Simulation summary

Ta2Te8ICl in P1 by r²SCANh (remark: doubtful: it includes the strain energy of another functional's geometry) → mixing enthalpy with respect to P-1 TaTe4I and P-1 TaTe4Cl 6.670 meV per atom